crystal & functional & shortest distance across the interface [Å] & potential step due to the interface dipole [eV] \\
\hline
cubic HfRu(111)/rhombohedral CdCl$_2$(0001) stack & r2SCAN+rVV10 & 2.48 & -0.250 \\